ytterbium oxybromide [P4/nmm]; r²SCAN+D4; formation energy: -2.80 eV per atom